Computed values

monoclinic Nd7S6Cl9 (space group P2/c, #13) / r2SCAN+rVV10 shifted to the HSE06 gap (remark: 4f levels left out) / lowest photon energy with direct absorption coefficient α_dir ≥ 1 μm⁻¹ 3.29 eV / calculated blueshift of the absorption onset from the bandgap 0.31 eV / lowest photon energy with direct absorption coefficient α_dir ≥ 10 μm⁻¹ 4.18 eV / α at 589 nm (direct transitions only) 0.00 per μm / ideal solar conversion efficiency of a 0.5 micron thick PV cell without phonon-assisted absorption 2.0 %
orthorhombic Ba2SiSe4 (space group Ama2, #40) / r2SCAN+rVV10 shifted to the HSE06 gap / lowest photon energy with direct absorption coefficient α_dir ≥ 1 μm⁻¹ 3.80 eV / calculated blueshift of the absorption onset from the bandgap 0.31 eV / lowest photon energy with direct absorption coefficient α_dir ≥ 10 μm⁻¹ 3.94 eV / α at 589 nm (direct transitions only) 0.00 per μm / ideal solar conversion efficiency of a 0.5 micron thick PV cell without phonon-assisted absorption 0.3 %